Computed values

Task: estimate the rev-vdW-DF2 result for Mg2 S5 Sn3 in #166.
Answer: energy of formation -0.91 eV/atom

Task: estimate the DFT-PBEsol result for Cs2 F6 Na1 Zn1 in #225.
Answer: energy of formation -2.40 eV/atom

Task: estimate the PET-OMAD-S (machine-learned potential) result for In1 Pt1 Y2 in #123.
Answer: energy of formation -0.87 eV/atom

Task: estimate the RPA@r2SCAN result for Al3 N4 Y1 in #121.
Answer: energy of formation -1.43 eV/atom

Q: What does r2SCAN+rVV10 give for Ca1 Ga4 V2 in #139?
A: The energy of formation is -0.37 eV/atom.

Q: What does SCAN give for C5 Ta1 Ti4 in #87 (remark: doubtful: it includes the strain energy of another functional's geometry)?
A: The energy of formation is -0.99 eV/atom.

Q: What does AM05 give for Ag2 Mg1 S4 Si1 in #31?
A: The energy of formation is -0.61 eV/atom.

Task: estimate the DFT-HSE06 result for Hf2 Rh1 Zr1 in #123 (remark: doubtful: it includes the strain energy of another functional's geometry).
Answer: energy of formation -0.52 eV/atom

Q: What does DFT (LDA) give for Hf1 Pt2 S5 Se1 in #156?
A: The energy of formation is -0.90 eV/atom.

Q: What does PET-OMAD-S (machine-learned potential) give for SnSi3Ge3C in Cm?
A: The energy of formation is 0.26 eV/atom.

Q: What does DFT (LDA) give for Bi1 Ga1 P1 Tl1 in #9?
A: The energy of formation is 0.04 eV/atom.

Q: What does DFT-PBEsol give for Co2 Mg1 Ni2 Sc1 in #44?
A: The energy of formation is -0.30 eV/atom.

Q: What does PET-OMat-S (machine-learned potential) give for Al4 Cu1 Pt2 Rh1 in #99?
A: The energy of formation is -0.79 eV/atom.

Task: estimate the DFT-r2SCAN result for Ba1 Sr3 Te4 in #123.
Answer: energy of formation -2.05 eV/atom

Q: What does DFT-PBEsol give for TiP4 in C2/m?
A: The energy of formation is -0.47 eV/atom.

Q: What does DFT-r2SCAN give for Ir2 Nb1 Zr2 in #71?
A: The energy of formation is -0.67 eV/atom.